Simulation summary

We ran HSE on SrHOBr in #186 and found that its E_f is -2.14 eV atom⁻¹.
When ordered Ta₁.₅Nb₁.₅B₄ in #2 is calculated with MS-B86bl (remark: doubtful: it includes the strain energy of another functional's geometry), the E_f is -0.78 eV atom⁻¹.
We ran GGA-PBEsol on the vanadium cobalt silicide VCo₂Si₃ in #160 and found that its E_f is -0.55 eV atom⁻¹.
We ran r²SCAN on ordered Cs₀.₅K₀.₅AcCl₄ in #74 and found that its E_f is -2.61 eV atom⁻¹.
When Hf3Sb in I-4 is calculated with TM (remark: doubtful: it includes the strain energy of another functional's geometry), the E_f is -0.46 eV atom⁻¹.
In the lab, In2S3 (I41/amd) shows a formation enthalpy of -355.6 kJ/mol, or -0.7371 eV/atom (298 K). We ran r2SCAN+rVV10 on the indium sulfide In₂S₃ in #44 (remark: doubtful: it includes the strain energy of another functional's geometry) and found that its E_f is -0.75 eV atom⁻¹.
When MoWVReS8 in Cm is calculated with rVV10, the E_f is -0.90 eV atom⁻¹.
We ran DFT-LDA on Co2IrNi3GeSi5 in Pmm2 (remark: doubtful: it includes the strain energy of another functional's geometry) and found that its E_f is -0.45 eV atom⁻¹.
We ran DFT-LDA on intermetallic Ba₂ZnAl₂ in #71 (remark: doubtful: it includes the strain energy of another functional's geometry) and found that its E_f is -0.18 eV atom⁻¹.
When intermetallic YZr₂Ni₉ in #166 is calculated with r²SCAN, the E_f is -0.39 eV atom⁻¹.
When Tl₂LiAgBr₂Cl₂ in #25 is calculated with HSE, the E_f is -1.08 eV atom⁻¹.
When SnPtSSe₃ in #8 is calculated with r2SCAN+rVV10 (remark: doubtful: it includes the strain energy of another functional's geometry), the E_f is -0.48 eV atom⁻¹.
When intermetallic Co₃Cu₄Ni in #6 is calculated with SevenNet-l3i5 (machine-learned potential), the E_f is 0.07 eV atom⁻¹.
When the vanadium tungsten tantalum carbide VWTaC₃ in #156 is calculated with r2SCAN+SOC, the E_f is -0.35 eV atom⁻¹.
When Sr₃AsSb in #59 is calculated with DFT-LDA (remark: doubtful: it includes the strain energy of another functional's geometry), the E_f is -1.20 eV atom⁻¹.
When the yttrium aluminum silicide YAlSi in #189 is calculated with r²SCAN, the E_f is -0.60 eV atom⁻¹.
We ran GGA-PBEsol on the sodium gold chloride Na₅AuCl₄ in #12 and found that its E_f is -1.44 eV atom⁻¹.
When Co2Pt4Ni3 in C2/m is calculated with GGA-PBEsol, the E_f is -0.08 eV atom⁻¹.
We ran MACE-MPA-0 (machine-learned potential) on intermetallic TiNbMn₄ in #164 and found that its E_f is -0.28 eV atom⁻¹.
We ran r²SCAN on the lanthanum yttrium oxide La₂YO₃ in #164 and found that its E_f is -3.14 eV atom⁻¹.
When LaIr2SnSb in P4/nmm is calculated with GGA-PBEsol, the E_f is -0.64 eV atom⁻¹.
We ran PET-OMAD-S (machine-learned potential) on intermetallic Ca₂Au₄AgGa₃ in #115 and found that its E_f is -0.51 eV atom⁻¹.
When Fr2BiF6 in P-3m1 is calculated with HSE (remark: doubtful: it includes the strain energy of another functional's geometry), the E_f is -2.42 eV atom⁻¹.
We ran OFR2 on the gold indium antimonide Au₆In₃Sb₂ in #14 (remark: doubtful: it includes the strain energy of another functional's geometry) and found that its E_f is -0.09 eV atom⁻¹.
We ran HSE on the strontium niobium vanadium oxide Sr₅Nb₂V₂O₁₅ in #156 and found that its E_f is -2.93 eV atom⁻¹.
When intermetallic VIr₈Ni₂ in #12 is calculated with MS1 (remark: doubtful: it includes the strain energy of another functional's geometry), the E_f is -0.15 eV atom⁻¹.
When LuCuPbSe3 in Cmcm is calculated with WC, the E_f is -1.00 eV atom⁻¹.
When the calcium yttrium selenide CaY₂Se₄ in #74 is calculated with PET-OMAD-S (machine-learned potential), the E_f is -1.94 eV atom⁻¹.
When the manganese cobalt telluride Mn₃Co₂Te₆ in #148 is calculated with r²SCAN (remark: doubtful), the E_f is -0.32 eV atom⁻¹.
When Hf3Zr5O4 in Imm2 is calculated with r²SCAN, the E_f is -1.88 eV atom⁻¹.
Experimentally, Mn5Al8 (R3m) has a formation enthalpy of -40.8 kcal/mol (298 K). When γ2-Mn5Al8 in R3m is calculated with SevenNet-l3i5 (machine-learned potential), the E_f is -0.24 eV atom⁻¹.
Measurements on KHO (P21/m) find a formation enthalpy of -1.467 eV/atom (298 K). When KHO in #14 is calculated with optB88-vdW (remark: doubtful: it includes the strain energy of another functional's geometry), the E_f is -1.57 eV atom⁻¹.